perovskite BaZrO3 with 1 Na for Ba and 1 F for O in 8 formula units, lowest arrangement found, stress-free, space group Amm2 by r²SCAN+rVV10 (remark: not checked against measurements) => share of O in the valence band edge 0.99, share of Zr in the conduction band edge 0.89, share of Ba in the conduction band edge 0.06, share of O in the conduction band edge 0.05
TiO$_2$ in the rutile structure with Ti partially replaced by La and W (2 and 1, respectively, in 16 formula units), lowest arrangement found, stress-free, space group P1 by r²SCAN+rVV10 (remark: not checked against measurements; the rutile cell is partly reconstructed; the rutile cell can't hold a distortion that may lower it) => share of O in the valence band edge 0.97, share of Ti in the conduction band edge 0.84, share of O in the conduction band edge 0.08, share of W in the conduction band edge 0.07
RP-structured Ba$_4$Hf$_3$O$_{10}$, (001) film at 0% biaxial strain, space group I4/mmm by r²SCAN+rVV10 (remark: not checked against measurements) => share of O in the valence band edge 0.99, share of Hf in the conduction band edge 0.88, share of Ba in the conduction band edge 0.08
rutile TiO2 with 1 Zn for Ti and 1 interstitial Zn in 8 formula units, lowest arrangement found, stress-free, space group P1 by r²SCAN+rVV10 (remark: not checked against measurements; functionals give different forms of the rutile cell) => share of O in the valence band edge 0.85, share of Zn in the valence band edge 0.11, share of Ti in the conduction band edge 0.93, share of O in the conduction band edge 0.06
Ruddlesden-Popper Sr5Ti4O13 with 2 Ba for Sr in 2 formula units, lowest arrangement found, stress-free, space group Cm by r²SCAN+rVV10 (remark: not checked against measurements) => share of O in the valence band edge 0.99, share of Ti in the conduction band edge 0.95
perovskite-type SrZrO$_3$ in which zinc replaces 1 of the zirconium atoms and lanthanum replaces 2 of the strontium atoms in 8 formula units, lowest arrangement found, stress-free, space group P1 by r²SCAN+rVV10 (remark: not checked against measurements) => share of O in the valence band edge 0.74, share of Zn in the valence band edge 0.22, share of Zr in the conduction band edge 0.80, share of La in the conduction band edge 0.09, share of O in the conduction band edge 0.07
perovskite CaTiO3 with 4 Sr for Ca and 4 Zr for Ti in 8 formula units, one quasi-random cell, stress-free, space group P1 by r²SCAN+rVV10 (remark: not checked against measurements) => share of O in the valence band edge 0.97, share of Ti in the conduction band edge 0.83, share of Zr in the conduction band edge 0.08, share of O in the conduction band edge 0.06
(Zn, W) co-doped anatase TiO$_2$ (1 Zn_Ti + 1 W_Ti in 16 f.u.), lowest arrangement found, stress-free, space group Pmm2 by r²SCAN+rVV10 (remark: not checked against measurements) => share of O in the valence band edge 0.72, share of Zn in the valence band edge 0.20, share of Ti in the valence band edge 0.08, share of Ti in the conduction band edge 0.97
anatase-phase TiO$_2$ with 1 B substituted for Ti and 1 H inserted interstitially in a cell of 16 formula units, lowest arrangement found, stress-free, space group P1 by r²SCAN+rVV10 (remark: not checked against measurements) => share of O in the valence band edge 0.96, share of Ti in the conduction band edge 0.97
anatase-based superlattice with TiO$_2$ and ZrO$_2$ layers parallel to the (001) plane, 2 and 1 cation planes in turn, stress-free, space group C2/c by r²SCAN+rVV10 (remark: not checked against measurements) => share of O in the valence band edge 0.97, share of Ti in the conduction band edge 0.92, share of O in the conduction band edge 0.07
TiO$_2$ in the rutile structure with Ti partially replaced by P and Li (3 and 1, respectively, in 16 formula units), lowest arrangement found, stress-free, space group P1 by r²SCAN+rVV10 (remark: not checked against measurements; the rutile cell can't hold a distortion that may lower it) => share of O in the valence band edge 0.97, share of Ti in the conduction band edge 0.93, share of O in the conduction band edge 0.06
perovskite BaZrO$_3$ with 1 Al substituting for Zr and 1 H interstitial per 8 formula units, lowest arrangement found, stress-free, space group Pm by r²SCAN+rVV10 (remark: not checked against measurements; its symmetry isn't settled) => share of O in the valence band edge 0.99, share of Zr in the conduction band edge 0.89, share of Ba in the conduction band edge 0.06, share of O in the conduction band edge 0.05